DFT-HSE06 gives Si at the Al position (Si_Al) in corundum (alumina) (total magnetization (μB): 0 for q = +1, 1 for q = 0) (remark: one charge is never the lowest (negative U); such values missed their lab check) an E_rel (q = +1, from the q = 0 geometry) of 2.89 eV, a SHR in charge state +1, from the geometry of charge state 0 of 44, an effective vibrational quantum ħΩ at charge +1 along the generalized coordinate Q between charge states +1 and 0 of 62 meV, an effective vibrational quantum ħΩ at charge 0 along the generalized coordinate Q between charge states +1 and 0 of 45 meV and a 0 K emission peak width (FWHM) for capture of a VBM hole by the 0 charge state of 0.84 eV.
DD-r2SCAN gives a N–F defect pair (N_O–F_i) in α-quartz silica (space group P3221) (total magnetization (μB): 1 for q = +1, 0 for q = 0) (remark: such values missed their lab check) an E_rel (q = +1, from the q = 0 geometry) of 1.62 eV, a SHR in charge state +1, from the geometry of charge state 0 of 29, an effective vibrational quantum ħΩ at charge +1 along the generalized coordinate Q between charge states +1 and 0 of 49 meV, an E_rel (q = 0, from the q = +1 geometry) of 1.73 eV, a SHR in charge state 0, from the geometry of charge state +1 of 27 and an effective vibrational quantum ħΩ at charge 0 along the generalized coordinate Q between charge states +1 and 0 of 57 meV.
DFT-HSE06 gives interstitial W in monoclinic HfO2 (space group P21/c) (net spin 0 μB at charge +4 and 1 μB at charge +3) (remark: the spin is unsure; a lower electronic state was found; an unsure charge correction; such values missed their lab check) an E_rel (q = +4, from the q = +3 geometry) of 0.99 eV, a SHR in charge state +4, from the geometry of charge state +3 of 25, an effective vibrational quantum ħΩ at charge +4 along the generalized coordinate Q between charge states +4 and +3 of 33 meV, an E_rel (q = +3, from the q = +4 geometry) of 0.98 eV, a SHR in charge state +3, from the geometry of charge state +4 of 25 and an effective vibrational quantum ħΩ at charge +3 along the generalized coordinate Q between charge states +4 and +3 of 32 meV.
DFT-r2SCAN gives Bi on Si's site next to Bi on Si's site in diamond cubic Si (space group Fd-3m) (net spin 1 μB at charge +1 and 0 μB at charge 0) (remark: one charge is never the lowest (negative U); it has rearranged away from the named sites; the pair isn't bound at some charges; from an extrapolated curve; such values missed their lab check) an E_rel (q = 0, from the q = +1 geometry) of 0.14 eV.
HISS predicts that Mg on Si's site next to Ti on Si's site in beta-Si3N4 (space group P63/m) (net spin 0 μB at charge 0 and 1 μB at charge -1, in a metastable form at charge -1) (remark: from an extrapolated curve; such values missed their lab check) has an E_rel (q = 0, from the q = -1 geometry) of 2.36 eV.
HISS gives a Si–H defect pair (Si_C–H_i) in 4H-silicon carbide (C site with quasi-cubic stacking, spin magnetic moments of 0 μB in the +1 charge state and 1 μB in the 0 charge state, with the 0 state in a metastable atomic configuration) (remark: one charge is never the lowest (negative U); such values missed their lab check) an E_rel (q = +1, from the q = 0 geometry) of 0.84 eV, a SHR in charge state +1, from the geometry of charge state 0 of 12, an effective vibrational quantum ħΩ at charge +1 along the generalized coordinate Q between charge states +1 and 0 of 70 meV, an E_rel (q = 0, from the q = +1 geometry) of 0.79 eV, a SHR in charge state 0, from the geometry of charge state +1 of 11 and an effective vibrational quantum ħΩ at charge 0 along the generalized coordinate Q between charge states +1 and 0 of 68 meV.
HISS predicts that Ga at the Zr position (Ga_Zr) in monoclinic zirconia (total magnetization (μB): 1 for q = 0, 0 for q = -1) (remark: the same atoms are lower as another defect; such values missed their lab check) has an E_rel (q = 0, from the q = -1 geometry) of 1.53 eV, a SHR in charge state 0, from the geometry of charge state -1 of 43, an effective vibrational quantum ħΩ at charge 0 along the generalized coordinate Q between charge states 0 and -1 of 31 meV, an E_rel (q = -1, from the q = 0 geometry) of 1.58 eV, a SHR in charge state -1, from the geometry of charge state 0 of 44 and an effective vibrational quantum ħΩ at charge -1 along the generalized coordinate Q between charge states 0 and -1 of 32 meV.
DD-r2SCAN predicts that a Ga–vacancy defect pair (Ga_Al–V_Al) in 2H-aluminum nitride (total magnetization (μB): 3 for q = 0, 2 for q = -1) (remark: such values missed their lab check) has an E_rel (q = 0, from the q = -1 geometry) of 0.71 eV, a SHR in charge state 0, from the geometry of charge state -1 of 11, an effective vibrational quantum ħΩ at charge 0 along the generalized coordinate Q between charge states 0 and -1 of 57 meV, an E_rel (q = -1, from the q = 0 geometry) of 0.73 eV, a SHR in charge state -1, from the geometry of charge state 0 of 11 and an effective vibrational quantum ħΩ at charge -1 along the generalized coordinate Q between charge states 0 and -1 of 60 meV.
HISS predicts that Mg on Ga's site next to a vacancy of Ga in beta-Ga2O3 (space group C2/m) (on the Ga site with 4 O neighbours at a mean 1.84 Å and the Ga site with 6 O neighbours at a mean 2.00 Å, net spin 2 μB at charge -2 and 1 μB at charge -3, in a metastable form at charge -2) (remark: the pair isn't bound at some charges; an unsure charge correction; its two charges lie on unlike sites; such values missed their lab check) has an E_rel (q = -2, from the q = -3 geometry) of 1.39 eV, a SHR in charge state -2, from the geometry of charge state -3 of 36, an effective vibrational quantum ħΩ at charge -2 along the generalized coordinate Q between charge states -2 and -3 of 34 meV, an E_rel (q = -3, from the q = -2 geometry) of 1.65 eV, a SHR in charge state -3, from the geometry of charge state -2 of 42 and an effective vibrational quantum ħΩ at charge -3 along the generalized coordinate Q between charge states -2 and -3 of 35 meV.
HISS gives Re at the Zn position (Re_Zn) in wurtzite zinc oxide (total magnetization (μB): 2 for q = +3, 3 for q = +2) (remark: from an extrapolated curve; such values missed their lab check) an E_rel (q = +2, from the q = +3 geometry) of 1.45 eV and a SHR in charge state +2, from the geometry of charge state +3 of 45.
HISS predicts that a vacancy–H defect pair (V_O–H_i) in ordered Hf0.5Zr0.5O2 (space group Pc) (O site, 2 Hf + 2 Zr neighbours at a mean 2.19 Å, net moment 1 μB at charge 0 and 0 μB at charge -1, metastable form at charge 0) (remark: one charge is never the lowest (negative U); such values missed their lab check) has an E_rel (q = 0, from the q = -1 geometry) of 1.14 eV and an E_rel (q = -1, from the q = 0 geometry) of 1.03 eV.
DD-r2SCAN gives a C–H defect pair (C_i–H_i) in C (carbon) (space group Fd-3m) (total magnetization (μB): 0 for q = +1, 1 for q = 0) (remark: such values missed their lab check) an E_rel (q = +1, from the q = 0 geometry) of 0.11 eV, a SHR in charge state +1, from the geometry of charge state 0 of 1.2, an effective vibrational quantum ħΩ at charge +1 along the generalized coordinate Q between charge states +1 and 0 of 90 meV, an E_rel (q = 0, from the q = +1 geometry) of 0.12 eV, a SHR in charge state 0, from the geometry of charge state +1 of 1.3 and an effective vibrational quantum ħΩ at charge 0 along the generalized coordinate Q between charge states +1 and 0 of 92 meV.